Computed values

| Crystal | Space group | Case | Functional | Remark | Formation energy [eV per atom] |
|---|---|---|---|---|---|
| ordered In0.5Al0.5N | Cm | - | PBEsol+D3(BJ) | doubtful: it includes the strain energy of another functional's geometry | -0.86 |
| HfSi3O8 | P2/m | - | DFT-PBE | doubtful: it includes the strain energy of another functional's geometry | -2.67 |
| SnGe2C3 | Cm | - | DFT-PBEsol | - | 0.55 |
| Ba2FeTaO6 | P4/mmm | - | vdW-DF-cx | not the ground state; doubtful: it includes the strain energy of another functional's geometry | -2.89 |
| SiCO4 | C2 | - | DFT-PBE | - | -1.82 |
| PbCdSe2 | R-3m | - | DFT-r2SCAN | doubtful: it includes the strain energy of another functional's geometry | -0.66 |
| ZnSn3O4 | P4mm | - | DFT-r2SCAN | doubtful: it includes the strain energy of another functional's geometry | -1.30 |
| K3SbS4 | I-43m | - | MACE-MPA-0 (machine-learned potential) | - | -0.89 |
| HfSnS4 | R-3m | - | DFT (LDA) | doubtful: it includes the strain energy of another functional's geometry | -0.80 |
| Cd3SeTe2 | P3m1 | - | PET-OMAD-S+D3(BJ) (machine-learned potential) | - | -0.33 |
| YGe2TaO6 | Fm-3m | - | MACE-MPA-0 (machine-learned potential) | - | -2.01 |
| ordered VS0.5Se1.5 | P3m1 | - | PBE+D3(BJ) | - | -0.77 |
| ZnSnPAs | Pmm2 | - | revPBE+D3(BJ) | - | -0.11 |
| Zn4ReGa | F-43m | - | AM05 | - | 0.30 |
| La3Pt3Sb4 | I-43d | - | optB88-vdW | doubtful: it includes the strain energy of another functional's geometry | -1.03 |
| CdIn2SnO6 | P-6m2 | - | DFT-r2SCAN | doubtful: it includes the strain energy of another functional's geometry | -1.50 |
| Li2Mg4PtNi | R-3m | - | PET-OMat-S (machine-learned potential) | - | -0.38 |
| Au2GeCO | Amm2 | - | LAK | doubtful: it includes the strain energy of another functional's geometry | 0.51 |
| MgCl2 | - | free-standing 2D crystal | WC | - | -1.95 |
| Er2Ni3Si5 | Ibam | - | DFT-PBE | - | -0.78 |
| wurtzite BAs | P63mc | - | PET-OMAD-S (machine-learned potential) | - | -0.01 |
| Ca3PTaO7 | I4mm | - | PBE+D3(BJ) | - | -2.63 |
| BaHfCCl | R3m | - | PW91 | doubtful: it includes the strain energy of another functional's geometry | -0.85 |
| ordered MoSe0.5Te1.5 | P3m1 | - | r2SCAN+D3(BJ) | - | -0.39 |